bare monoclinic HfO2(-111) substrate, ordered monolayer of the thiol C6H6S (R-SH → RS* + H*, R = phenyl, H* on a surface anion), 2-molecule cell, 4.58 molecules/nm² by BEEF-vdW on rev-vdW-DF2 geometries (remark: this kind of calculation missed its lab check; such changes were mostly too negative; protons moved, so the layer isn't quite the equation's product) => work function shift ΔΦ on coating (vacuum-level step, excluding band bending) -1.06 eV
InGaZnO4 [P2/m], interstitial F next to interstitial H, Ga and Zn ordered in rows, charge 0, C1 symmetry, local vibrational mode: the 3rd highest of 6, a bend or wag of H across its bond to O by r²SCAN => vibrational frequency in the harmonic approximation 820 cm-1, ω_harm (84-site cell, 1 k-point) 830 cm-1, ¹⁸O-labelled mode wavenumber in the harmonic approximation (label replacing one ¹⁶O at 2.31 Å from the F of the defect) 820 cm-1
the gas-phase dissociative ionization e⁻ + CH2NHMe → MeN=CH2 + H⁺ + 2 e⁻, parent molecule: methylaminomethyl radical by r2SCAN-D4//ωB97X-D3(BJ) (remark: not checked against measurements) => thermochemical threshold at 0 K 15.26 eV
OH/H-terminated Si(100)-(2×1) (one of each per dimer, all OH on the same side of the dimer row), Hf atom (bonded to 4 Cl, and to 2 O of the surface) of intact adsorbed HfCl4, at a coverage of 0.85/nm² by PBEsol ΔSCF on r2SCAN+rVV10 geometries (remark: its lab check passed, but had no case like this; its calibration, in a metal, may not carry over; less sure, as electrons probably drifted into a level that the hole pulls down; less sure for a transition metal in a compound) => Hf 4f7/2 core-electron binding energy (CEBE) from the adsorbate-free substrate's vacuum level on a scale anchored to one measured line 21.32 eV
alpha-quartz silica, oxygen vacancy, minimum-energy configuration at every charge state by DD-r2SCAN (remark: not checked against measurements) => relaxation volume in charge state 0 -9.9 Å3, strain derivative of the formation energy in charge state 0 under tensile biaxial strain in the (001) plane 35 meV/%, strain sensitivity of the defect formation energy under [100] uniaxial tensile stress, signed minimum over orientations (q = 0) 1 meV/%, strain derivative of the defect formation energy for uniaxial stress along [100] (tensile strain positive), charge state 0, maximum over defect orientations 44 meV/%
In in place of one Ni atom 4.0 Å below the Ni/Si-terminated NiSi(111) surface, axes b < a < c by r2SCAN+rVV10 on rescaled rev-vdW-DF2 geometries (remark: the same calculation in rev-vdW-DF2 missed its lab check on pure metals; metastable, as a structure with a displaced host atom lies over 1 eV lower) => substitution energy of In for Ni (In referenced to gas-phase InH3 minus 3/2 H2, Ni to ferromagnetic bulk Ni) 1.64 eV
amorphous Si3N4 with 4.3 NH2 and 4.3 NH per nm², reaction [C11H19O2]* + RuO4 → [C11H19O2]O2RuO2* at a full inhibitor layer of 2,2,6,6-tetramethyl-3,5-heptanedione (enol) (bound by Hthd + NH2* → C11H19O2* + NH3; 1.7 per nm²), 1.16 nm² cell by r2SCAN+rVV10 (remark: not checked against measurements; its edge-sharing tetrahedra may be unusually reactive; one patch of a glass that a learned potential made; the slab has a lower form) => ΔE‡ relative to the separated reactants 0.46 eV, ΔE, separated reactants → adsorbed products -0.77 eV
polar orthorhombic Pca2₁ HfO2 with La on an Hf site paired with a vacant O site at the 180° domain wall on (010), X_2^- mode changes sign across the DW, polar layers unshifted (locally Pbca), q = +1, pair at (0, 0, 0) and (-0.25, -0.25, -0.25) in the nonpolar reference cell, O_3c site, 1 pair/53 Å² of DW, DW motion by O shifts across the cation plane by PBEsol on r2SCAN+rVV10 geometries (remark: not checked against measurements; the defect changes its form as the wall passes; a layer can be half reversed, so the wall's places are only nominal; uncorrected for its images' field, which can attract the wall) => E_a for the wall step through the defect, easier direction 0.661 eV, energy barrier for the DW to step through the point defect, hard direction of motion 1.728 eV, overall migration barrier of the domain wall past the defect in the easier direction 0.908 eV, maximum cumulative energy rise as the domain wall passes the defect, harder direction 1.955 eV
*RuH(PF2)2(PF3) → *Ru(PF2)2(PF3) + *H over Ru(0001) by optB88-vdW//rev-vdW-DF2 (remark: this method puts whole depositions too far uphill; a ligand is bound by another atom than usual) => ΔE_r (each adsorbed species calculated separately) -0.16 eV
phosphorus at the Σ3 (111) coherent twin boundary with a [1-10] tilt axis in fcc copper, number of solute atoms per unit GB area = 1.51 nm⁻² by PBEsol (remark: the same calculation in r2SCAN missed its lab check; the solute's site lies off the boundary plane) => segregation energy at the most favorable segregation site, referenced to the lowest-energy bulk Cu site (negative means segregation is favorable) -0.03 eV
gas-phase dissociative electron attachment e⁻ + AlHMeCl → AlHCl + CH3⁻ by ωB97M-V//ωB97X-D3(BJ) (remark: not checked against measurements) => thermochemical threshold at 0 K 3.56 eV
polar Pca2₁ phase of HfO2 with 12.5 cat.% La and F on 6.25% of anion sites, stress-free, one Hf28La4O60F4 SQS, homogeneous ferroelectric reversal along the tetragonal-mediated path by r²SCAN (remark: not checked against measurements; the tetragonal structure is distorted) => barrier height for polarization switching 63.7 meV per formula unit, total energy change on polarization reversal with the dopant configuration frozen 38.5 meV per formula unit, c-axis spontaneous polarization, half the polarization change on switching 41.1 μC/cm²
gas-phase dissociative electron attachment e⁻ + MoCl(OEt) → MoCl + OEt⁻ by B2GP-PLYP-D3(BJ)//ωB97X-D3(BJ) (remark: not checked against measurements) => thermochemical threshold at 0 K 2.09 eV
zircon-type ZrSiO4, zirconium–oxygen divacancy, charge -2, atom: O with 2 Si at 1.65 to 1.76 Å and 1 Zr at 2.35 Å, 4.2 Å from the defect by PBEsol ΔSCF on r2SCAN geometries (remark: such values missed their lab check) => O 1s XPS chemical shift relative to the defect-free host 0.92 eV
intermediate in the aqueous cleavage of the Si-O bond of Si(OH)2-O in the ring Si(OH)2O(SiH2O)4 (a cluster model of SiO2) by OH⁻, 3 further explicit waters, etchant at 1 mol/L, associative path; at this point: adduct by ωB97M-V/SMD//B3LYP-D4 => WBI(Si–O_leaving) 0.50, IAO net charge q(Si) of the central atom 1.84 e, IAO-derived partial atomic charge on the O being displaced -1.00 e
TaCl4 on Al-terminated Al3Ta(110) by r2SCAN+rVV10//rev-vdW-DF2 (remark: the same calculation in rev-vdW-DF2 missed its lab check; the program warned about an electronic state) => adsorbate binding energy (negative = attractive) -3.39 eV, formation energy E_f with respect to solid tantalum and gaseous HCl and H2 -5.94 eV
gaseous RuMe, name: methylruthenium by ωB97M-V//ωB97X-D3(BJ) => Ru 4d character of the vertically ionized orbital 97 %, RMS radius of the orbital vacated by vertical ionization 1.1 Å
4H-silicon carbide, tungsten-on-silicon substitution, neutral defects on silicon k sites in 4H, 2 unpaired spins each, orientationally averaged by r2SCAN + T-matrix and Boltzmann transport (remark: this method missed its lab check; leaves out scattering by the defect's spin or reorientation) => κ_L at room temperature with 1 × 10¹⁷ defects/cm³ 422 W m⁻¹ K⁻¹, k_L (300 K, defect conc. 1e18 cm⁻³) 387 W m⁻¹ K⁻¹, phonon thermal conductivity at room temperature and a defect density of 1 × 10¹⁹ cm⁻³ 291 W m⁻¹ K⁻¹, lattice thermal conductivity κ_L (300 K, 1e20 defects/cm³) 136 W m⁻¹ K⁻¹
reaction MoCl5(g) → Mo(s) + 5/2 Cl2(g) by ωB97M-V with measured sublimation enthalpies (remark: this method missed its lab check) => change in enthalpy on reaction, ΔH, at 298 K 3.72 eV
Al(CH3)3Cl* + Rh(CO)2* → Al(CH3)2Cl* + Rh(CH3)(CO)2* on Rh(111) by r2SCAN+rVV10//rev-vdW-DF2 (remark: the same calculation in rev-vdW-DF2 missed its lab check; a pose with a barely broken bond is lower; the barrier may be too low, as DFT didn't follow the whole path; only an estimate, as no saddle converged; the slab's lower magnetic state isn't used) => activation energy relative to the separately adsorbed reactants 0.22 eV
interstitial Mo in Si-rich a-SiN:H (13 at.% H), defect charge +3, energetically preferred site of each cell, arithmetic mean over cells by r²SCAN (remark: the glass is a bond-switching model; charge or spin leaves the guest in some cells; an electronic state is unsure) => net spin moment 1 μB
Al(CH3CH(CH2)CH3)(N(CH3)2) adsorbed on Al-terminated γ-TiAl(110) by optB88-vdW//rev-vdW-DF2 (remark: the same calculation in rev-vdW-DF2 missed its lab check) => formation energy referenced to solid Al and gas-phase CH4, NH3 and H2 1.98 eV
the gas-phase dissociation GaMe(OH) → Ga(OH) + CH3 by B2GP-PLYP-D3(BJ)//ωB97X-D3(BJ) (remark: not checked against measurements) => BDE at 0 K 0.87 eV
amorphous Al2O3 with an unpassivated surface, reaction AlCl3(TMEDA)* + 3 H* (on O) → Al vacancy holding 3 H + AlCl3(TMEDA)(g) (TMEDA = tetramethylethylenediamine) at a top Al atom (originally bonded to 3 O), simulation cell with a 1.11 nm² cross-section parallel to the surface by rev-vdW-DF2//r2SCAN+rVV10 (remark: not checked against measurements; a state may be metastable; one patch of a glass that a learned potential made) => energy required for desorption of the etch product 2.05 eV